DFT results

[r²SCAN] Ga₉Mg₂Zn [#123], Sn substituting for Ga (Sn(Ga)) (site 3 of 4), 1 in 18 (remark: doubtful: the cells may differ in a second way, such as a distortion that only some of them made, so their differences needn't come from the stated change): energy of substitution = 0.32 eV
[HSE06] MgTl2SiSe4 [I-42m], P substituting for Se, 1 in 16 (remark: doubtful: it includes the strain energy of another functional's geometry): energy of substitution = 2.54 eV
[HSE06] CCr₃Nb₃ [#227], Sc substituting for Nb (Sc(Nb)), 1 in 12: energy of substitution = 0.87 eV
[r²SCAN] AuLaSiZn₂ [#5], Al substituting for Si (Al(Si)), 1 in 5: energy of substitution = 0.29 eV
[PBEsol] Mo₇V [#123], Cr substituting for vanadium (Cr(V)), 1 in 4: energy of substitution = 0.77 eV
[PBEsol] trirutile-type NiO₆Ta₂, Co substituting for Ni (Co(Ni)), 1 in 4: energy of substitution = 0.02 eV
[r2SCAN+SOC] Sb4Te3 [R-3m], Be substituting for Sb (6-fold site), 1 in 16: energy of substitution = -0.03 eV
[PBEsol] BaCoP2O7 [P-1], Si substituting for P (site 1 of 2), 1 in 12: energy of substitution = -0.45 eV